Computed values

According to r²SCAN on HSE06 geometries, Sr_Hf-Ta_Hf in polar orthorhombic HfO2 (Pca21) (charge -2, spin 1/2, about C1 symmetry, nucleus: Sr with 8 O at 2.27 to 3.05 Å, part of the defect, 3.7 Å from the atom with the most spin) (remark: the electron may be partly the host's own; the isotropic part lacks core polarization) has a strontium-87 Fermi-contact hyperfine coupling of -0.08 MHz and an axial hyperfine constant b(⁸⁷Sr) (with A∥ = a + 2b) of -0.09 MHz.